[rev-vdW-DF2] splitting of surface-bound N₂H₄ into 2 surface-bound NH₂ fragments on the (321) face of molybdenum already carrying 1.2 C₆H₆ per square nanometer, 1.67 nm² cell (remark: this method missed its lab check on clean surfaces' barriers; no saddle was found on the path; the clean surface's cell may differ in width): E_top − E_top(clean surface) for the proposed reaction path, both vs. gas phase = 0.04 eV
[RPBE//rev-vdW-DF2] surface reaction Si₂H₆(ads) → SiH₃SiH₂(ads) + H(ads) on Co/Si-terminated CoSi(100) initially covered with CO at 3.4 per nm², 1.17 nm² cell (remark: no saddle was found on the path; the clean surface's value is doubtful): E_top − E_top(clean surface) for the proposed reaction path, both vs. gas phase = -0.15 eV